Calculated properties

Formula; System; Functional; Remark; Result
bilayer of MoSSe (S-Mo-Se from the bottom) in AbA AcA stacking; sites lettered from the bottom, anions in capitals; rev-vdW-DF2; not checked against measurements; electrostatic potential step (vacuum above minus below) 1423.7 mV
untwisted (0°) GaSe bilayer with AbbA BccB interlayer registry; sites lettered from the bottom, anions in capitals; rev-vdW-DF2; not checked against measurements; "electrostatic potential step (vacuum above minus below) -24.9 mV; interlayer shear mode of rigid layers 13.3 cm-1; interlayer breathing mode of rigid layers 24.8 cm-1; mean electrostatic potential at the upper layer's atoms minus the lower's -25.4 mV"
a bilayer of H-MoSTe (S-Mo-Te from the bottom) on MoSe2 midway between AbA BcB and AbA CaC stacking; sites lettered from the bottom, anions in capitals, strained to a common lattice; optB86b-vdW; not checked against measurements; electrostatic potential step (vacuum above minus below) 1366.4 mV
bilayer of WSSe (S-W-Se from the bottom) on MoSSe (Se-Mo-S from the bottom) in AbA AcA stacking; sites lettered from the bottom, anions in capitals, strained to a common lattice; HSE06-D3(BJ) on r2SCAN+rVV10 geometries; not checked against measurements; electrostatic potential step (vacuum above minus below) -25.7 mV